Computed values

According to LDA, tungsten at the molybdenum position (WMo) (site 1 of 2) in molybdenum nitride (MoN) in P6₃/mmc, #194 (6.25% W) has a DOS near E_F (about ±0.4 eV) of 0.401 states/eV per atom.